Computed values

[DFT (r2SCAN)] Pt (Fm-3m), Ru on Pt's site at the top of the slip by 1/6[11-2] on (111) (remark: this method probably overstates the magnetism): magnetic moment of the ruthenium atom on the lattice site closest to the fault = 1.74 μB, μ(Ru) far from the fault = 1.58 μB